Computed values

A neutral Pt vacancy (VPt) (site 1 of 4) in Pt$_9$Zn$_2$In (P4/mmm) (supercell size: 24 atoms, reference: pure elements) was studied in optPBE-vdW (remark: doubtful: it includes the strain energy of another functional's geometry), where its E$_{form}$ equals 0.8 eV.

Substitutional Ru on the Fe site (RuFe) in LiNbFeSn (F$\bar{4}$3m) (1 of 8 replaced) was studied in r2SCAN, where its lattice constant a equals 6.144 angstrom, its avg. dopant–NN distance (8 neighbors) equals 2.711 angstrom and its ΔV/V (per-atom volumes) equals 1.247 %.

SrMgZn (P$\bar{6}$m2) was studied in MACE-MPA-0 (machine-learned potential), where its enthalpy of formation equals -0.1 eV atom⁻¹.

Within rVV10, VTe$_2$H (R3m) is found to have a bulk modulus B$_0$ of 43 GPa.